Simulation summary

formula; space group; system; theory; remark; result
polar orthorhombic hafnium dioxide; Pca2_1; H_i-Y_Hf, lowest formation energy configuration for each q; DD-r2SCAN; not checked against measurements; "charge-state transition level (0/1+) referenced to the VBM 0.86 eV; d(E_T − E_V)/dp, +1/0 level -5 meV/GPa; pressure coefficient of the (+1/0) transition level relative to the conduction band, as depth below the CBM 17 meV/GPa"
P-on-S substitutional defect in suspended monolayer 2H-WS2 subjected to 4% equibiaxial tension; -; -; rev-vdW-DF2; such values missed their lab check; "acceptor ionization energy (1−/0) 0.47 eV; charge-state transition level (1−/0) under the CBM 0.54 eV; ε(0/-1) vs. vacuum -5.27 eV"
Ta3N5; Cmcm; Co on Ta's site, on the 4c site with 6 N neighbours at a mean 2.08 Å; DD-RSH-CAM; "less sure for a partly filled d or f shell; this method missed its lab check"; "charge-state transition level (3+/4+) referenced to the VBM 0.70 eV; charge-state transition level (3+/4+) under the CBM 1.61 eV; charge-state transition level (2+/3+) referenced to the VBM 0.95 eV; charge-state transition level (2+/3+) under the CBM 1.36 eV"
an extra Ni atom in amorphous SiBCN with 8% H; -; mean over cells' lowest sites; HSE06 on r2SCAN geometries; "not checked against measurements; the glass is a bond-switching model; the guest binds to a flaw of the glass in some cells; charge or spin leaves the guest in some cells"; charge-state transition level (0/1+) referenced to the VBM 1.57 eV